First-principles data

With HSE06 on r2SCAN geometries, we obtain for an O atom (bonded to 1 In, 2 Ga and 1 Zn; to 1 In and 2 Ga without the defect; 3.36 Å from the defect) at an O vacancy holding two H (charge +2; as one H on metal and a hydroxyl; the missing O was bonded to 2 In, 1 Ga and 1 Zn; nearest metals Ga at 1.7 Å, Zn at 2.2 Å, In at 2.3 Å, In at 2.3 Å and In at 3.7 Å) in InGaZnO₄ (amorphous, quench rate = 270 K/ps) (remark: such values missed their lab check; a learned potential made the glass) an oxygen-17 quadrupolar coupling C_Q of -3.70 MHz.